At the optB88-vdW level, magnesium hafnate (P4mm) (on the lattice of MgTiO3) shows a conduction-band effective mass of 0.39 m_0.

At the DFT (r2SCAN) level, Zr3HfSe8 (P-4m2) shows a conduction-band effective mass of 0.56 m_0.

According to DFT (PBEsol), an ultrathin sheet of SnBrI has a conduction-band effective mass of 0.28 m_0.

At the TPSS level, TiHfSr2O6 (P4/mmm) (remark: doubtful) shows a conduction-band effective mass of 0.67 m_0.

According to DFT (r2SCAN), tetragonal LiH2N (-1.5% biaxial strain in the (110) plane) has a conduction-band effective mass of 0.56 m_0.

According to mBJ, HfAl2SrO6 (R32) (at 4 GPa) has a conduction-band effective mass of 0.85 m_0.

At the PBE+D3 level, Ba2PSbO6 (Fm-3m) shows a conduction-band effective mass of 0.36 m_0.

At the DFT (PBE) level, LiNa3Cl4 (P-43m) shows a conduction-band effective mass of 0.49 m_0.

According to DFT (PBEsol), B3PSb2 (P3m1) (-1% biaxial strain in the (0001) plane) has a conduction-band effective mass of 0.33 m_0.

According to RPBE, LuVS4 (I41/amd) (-3% uniaxial strain along [110], other dimensions held) has a conduction-band effective mass of 0.52 m_0.

At the vdW-DF-cx level, SnHfO4 (P-4m2) shows a conduction-band effective mass of 0.28 m_0.

At the DFT (PBE) level, Si2P2O (Cmc21) (-1% biaxial strain in the (001) plane) shows a conduction-band effective mass of 0.46 m_0.

According to r²SCAN+D3(BJ), AgRb2SbCl6 (Fm-3m) (+1.2% biaxial strain in the (111) plane) has a conduction-band effective mass of 0.37 m_0.

At the DFT (PBE) level, Ca2PF (P-3m1) shows a conduction-band effective mass of 0.26 m_0.

According to DFT (r2SCAN), TlGaF4 (I-4m2) has a conduction-band effective mass of 0.56 m_0.

At the GLLB-SC level, TiZnCdSe4 (I-4) (+3% biaxial strain in the (001) plane) shows a conduction-band effective mass of 0.79 m_0.

At the DFT (PBEsol) level, magnesium sulphide (P63mc) (-0.75% biaxial strain in the (11-20) plane) shows a conduction-band effective mass of 0.25 m_0.

At the DFT (LDA) level, CdHgZn6S8 (P3m1) shows a conduction-band effective mass of 0.14 m_0.

According to GLLB-SC, AlBN2 (Pmm2) (at 2 GPa) has a conduction-band effective mass of 0.48 m_0.

At the PBE+D3(BJ) level, InGa3N4 (P3m1) (-3% uniaxial strain along [0001]) shows a conduction-band effective mass of 0.13 m_0.

At the DFT (PBE) level, beta-trilithium phosphate (+0.8% uniaxial strain along [001]) shows a conduction-band effective mass of 0.61 m_0.

According to DFT (PBEsol), Ga3InAl2As6 (P31m) (-0.8% biaxial strain in the (0001) plane) has a conduction-band effective mass of 0.05 m_0.

At the GFN1-xTB (tight binding) level, MoW3S4Se4 (P3m1) (-2% biaxial strain in the (0001) plane) shows a conduction-band effective mass of 0.96 m_0.

According to r²SCAN+rVV10, ScGe2SbS5 (P3m1) (remark: doubtful) has a conduction-band effective mass of 0.82 m_0.

At the DFT (LDA) level, Zn5SSe2Te2 (Imm2) shows a conduction-band effective mass of 0.10 m_0.

At the revPBE+D3(BJ) level, GaInN2 (P3m1) (remark: doubtful: the gap is so narrow that the bands may be inverted) shows a conduction-band effective mass of 0.04 m_0.

According to DFT (PBEsol), In4P3As (Amm2) has a conduction-band effective mass of 0.04 m_0.

According to DFT (PBEsol), germanium carbide (P3m1) (-3% biaxial strain in the (0001) plane) has a conduction-band effective mass of 0.70 m_0.

According to WC, Al5BN6 (R3) has a conduction-band effective mass of 0.35 m_0.

At the optB88-vdW level, ZrO2 (Pbcn) shows a conduction-band effective mass of 1.65 m_0.

At the DFT (r2SCAN) level, yttrium orthoniobate (P-4m2) (remark: doubtful) shows a conduction-band effective mass of 0.69 m_0.

According to DFT (r2SCAN), Al2BiLaO6 (P4/nbm) has a conduction-band effective mass of 0.59 m_0.